DFT results

In2SeS2 (space group #109), p-type carriers | r2SCAN + SOC | maximum power factor divided by relaxation time at 300 K 8.8 ×10¹⁰ W/(m K² s) | maximum power factor divided by relaxation time at 600 K 12 ×10¹⁰ W/(m K² s) | maximum power factor divided by relaxation time at 900 K 13 ×10¹⁰ W/(m K² s)
Ag2CoCr2S6 (space group #12) | DFT (r2SCAN) (remark: may be too low, without LO-TO splitting) | maximum phonon frequency 401 1/cm
Ba3Fe2RhO9 (space group P63mc), at 300 K | r2SCAN+U | median phonon MFP for thermal transport 29 nm | median group speed of heat-conducting phonon modes 2.7 km/s | median phonon lifetime (heat-carrying modes) 8.4 ps
AgCu2VSe4 (space group P-42m) | HSE06 + SOC | intrinsic carrier density at 900 K 2e+16 cm^-3
BaZnGaF7 (space group P21/c) | DFT (r2SCAN) | static dielectric constant κ 9.1
Sr2BiScO6 (space group #14), p-type carriers | r2SCAN + SOC | S at carrier concentration 1e+18 cm⁻³ and T = 600 K 855 μV K⁻¹ | S at carrier concentration 1e+19 cm⁻³ and T = 600 K 657 μV K⁻¹ | S at carrier concentration 1e+20 cm⁻³ and T = 600 K 459 μV K⁻¹ | S at carrier concentration 1e+21 cm⁻³ and T = 600 K 262 μV K⁻¹
Ca3BiP (space group Pnma), holes | HSE06 + SOC | maximum power factor divided by relaxation time at 300 K 3.8 ×10¹⁰ W/(m K² s) | maximum power factor divided by relaxation time at 600 K 11 ×10¹⁰ W/(m K² s) | maximum power factor divided by relaxation time at 900 K 15 ×10¹⁰ W/(m K² s)
Ag5(PO4)Te (space group #129) | DFT (r2SCAN) | distance to the convex hull 0.0 meV atom⁻¹ | atomisation energy per atom 3.83 eV/atom | density ρ 7.02 g/cm³ | formation energy with SOC -0.970 eV/atom
Y3AlO6 (space group R-3), electrons | r2SCAN + SOC | S at carrier concentration 1e+18 cm⁻³ and T = 900 K -798 μV K⁻¹ | S at carrier concentration 1e+19 cm⁻³ and T = 900 K -600 μV K⁻¹ | S at carrier concentration 1e+20 cm⁻³ and T = 900 K -402 μV K⁻¹ | S at carrier concentration 1e+21 cm⁻³ and T = 900 K -204 μV K⁻¹
LiCrSnS4 (space group #74) | DFT (r2SCAN) (remark: without LO-TO splitting) | highest-frequency Γ mode without LO–TO splitting 394 1/cm
Cu2O (dicopper oxide) (space group #63) | DFT (r2SCAN) | Frohlich constant for electrons 0.367 | polaronic binding energy of a conduction electron 17 meV | Fröhlich coupling constant α for holes 0.286 | hole polaron binding energy 14 meV | effective LO phonon energy ħω_LO 46 meV
rock-salt yttrium monosulphide | DFT (r2SCAN) | closest Y–S contact distance 2.76 angstrom
monoclinic dibarium magnesium disilicate | DFT (r2SCAN) (remark: without LO-TO splitting) | highest-frequency Γ mode without LO–TO splitting 977 1/cm
MgTiRhAl (space group #216), at 300 K | DFT (r2SCAN) | cubic-to-harmonic force ratio in percent at classical thermal displacements 12 | 4ph percentage of the scattering rate of heat-carrying modes 4 | tunnelling contribution as a percentage of thermal conductivity 2
BiAlTeO6 (space group P312) | DFT (r2SCAN) | closest Al–O contact distance 1.91 angstrom | closest Te–O contact distance 1.93 angstrom | closest Bi–O contact distance 2.39 angstrom
Ba(OH)2·H2O (space group #26), electrons in the conduction band | r2SCAN + SOC | S at carrier concentration 1e+18 cm⁻³ and T = 600 K -499 μV K⁻¹ | S at carrier concentration 1e+19 cm⁻³ and T = 600 K -303 μV K⁻¹ | S at carrier concentration 1e+20 cm⁻³ and T = 600 K -128 μV K⁻¹
GaAlP2S8 (space group P222), holes | r2SCAN + SOC | S at carrier concentration 1e+18 cm⁻³ and T = 900 K 732 μV K⁻¹ | S at carrier concentration 1e+19 cm⁻³ and T = 900 K 533 μV K⁻¹ | S at carrier concentration 1e+20 cm⁻³ and T = 900 K 336 μV K⁻¹ | S at carrier concentration 1e+21 cm⁻³ and T = 900 K 146 μV K⁻¹
NiCr2S4 (space group C2/m) | DFT (r2SCAN) | maximum phonon frequency 392 1/cm | highest LO phonon frequency at Γ 385 1/cm | phonon band center 243 1/cm | Θ_D from the first moment of the phonon DOS 467 K | largest phonon band gap 0 1/cm | energy of zero-point lattice vibrations 45.3 meV atom⁻¹
Ca3Y2Si3O12 (space group Ia-3d), at 600 K | DFT (r2SCAN) | median phonon MFP for thermal transport 7.1 nm | median group speed of heat-conducting phonon modes 3.4 km/s | median phonon lifetime (heat-carrying modes) 1.9 ps
CaZn2Sb2 (space group #164) | r2SCAN+rVV10 | percentage change in lattice constant a for a volume change of 1% 0.29 | per cent change in c-axis length for a unit-cell volume change of 1 per cent 0.42
ZnMnFe4O8 (space group #216), at 300 K | r2SCAN+U | frequency at which the normalised accumulated lattice thermal conductivity for 100 nm crystallites reaches 50% 94 1/cm | frequency at which the normalised accumulated lattice thermal conductivity for 100 nm crystallites reaches 90% 241 1/cm
BaTi2O5 (space group Pnma), at 300 K | DFT (r2SCAN) | lattice thermal conductivity 3.9 W/mK | lattice thermal conductivity κ_l in the absence of isotopic disorder 3.9 W/mK | phonon thermal conductivity for a grain size of 100 nm 2.9 W/mK | phononic thermal diffusivity 1.7 mm²/s | C_V per unit volume 2.30 MJ/(m³ K) | heat-capacity-weighted anharmonic linewidth-to-frequency ratio in percent 2.5; vs experiment: BaTi2O5 (C2): thermal conductivity 0.0302 W/(cm K), or 3.02 W/(m K) (328.3 K)
Sr3PbNiO6 (space group #167) | r2SCAN+U and HSE06 | frequency of the strongest IR mode 338 1/cm | band strength A of the most intense IR absorption 1500 km/mol | total infrared intensity 6363 km/mol | largest ω_LO among the polar modes 535 1/cm
Ca2P2Se6 (space group #14) | DFT (r2SCAN) | average second-order on-site IFC of Ca atoms 49 N/m | average second-order on-site IFC of P atoms 308 N/m | average second-order on-site IFC of Se atoms 117 N/m
alpha-magnesium pyrovanadate, p-type carriers | HSE06 + SOC (remark: The holes are so heavy that they may hop rather than move in bands, which the calculation assumes) | S at carrier concentration 1e+18 cm⁻³ and T = 600 K 770 μV K⁻¹ | S at carrier concentration 1e+19 cm⁻³ and T = 600 K 572 μV K⁻¹ | S at carrier concentration 1e+20 cm⁻³ and T = 600 K 374 μV K⁻¹ | S at carrier concentration 1e+21 cm⁻³ and T = 600 K 179 μV K⁻¹
SrHfWO6 (space group P-31c), at 300 K | DFT (r2SCAN) | single-grain lattice thermal conductivity κ_l (a axis, 100 nm grain) 3.2 W/mK | single-grain lattice thermal conductivity κ_l (b axis, 100 nm grain) 3.2 W/mK | phonon thermal conductivity in the c direction inside one 100 nm grain 1.8 W/mK
MoAl5 (space group #182) | DFT (r2SCAN) | enthalpy of formation -0.27 eV/atom
SrMn(PO4)2 (space group #12) | r2SCAN+U and HSE06 | largest ω_LO among the polar modes 1194 1/cm
CsHgBr3 (space group #152), p-type carriers | HSE06 + SOC | S at carrier concentration 1e+18 cm⁻³ and T = 900 K 690 μV K⁻¹ | S at carrier concentration 1e+19 cm⁻³ and T = 900 K 491 μV K⁻¹ | S at carrier concentration 1e+20 cm⁻³ and T = 900 K 293 μV K⁻¹ | S at carrier concentration 1e+21 cm⁻³ and T = 900 K 96 μV K⁻¹
half-Heusler LiInSn (space group #216), electrons in the conduction band | r2SCAN + SOC (remark: The undoped crystal's own electrons and holes change the coefficient by 10 μV/K or more up to 10²⁰ per cm³ at 300 K, up to 10²⁰ at 600 K and up to 10²⁰ at 900 K, and the second set's often at heavier doping and lower temperature too. Those values hang on the overlap, and on giving electrons and holes the same relaxation time. r2SCAN can close a real gap. HSE06 gives these bands no gap) | maximum power factor divided by relaxation time at 300 K 14 ×10¹⁰ W/(m K² s) | maximum power factor divided by relaxation time at 600 K 54 ×10¹⁰ W/(m K² s) | maximum power factor divided by relaxation time at 900 K 110 ×10¹⁰ W/(m K² s)
NaAuO2 (space group Cmcm), at 300 K | DFT (r2SCAN) | frequency below which phonons contribute 50% of κ_L 77 1/cm | frequency below which phonons contribute 90% of κ_L 235 1/cm
MgScInS4 (space group Imma), at 600 K | DFT (r2SCAN) | cubic-to-harmonic force ratio in percent at classical thermal displacements 29 | 4ph percentage of the scattering rate of heat-carrying modes 12 | tunnelling contribution as a percentage of thermal conductivity 8